r2SCAN-D4//ωB97X-D3(BJ) predicts that the dissociative ionization channel e⁻ + Ca(O₂CH) → O₂CH⁺ + Ca + 2e⁻ (gas phase, rearranged cation) (remark: not checked against measurements) has a thermochemical threshold Eth(0 K) of 12.62 eV.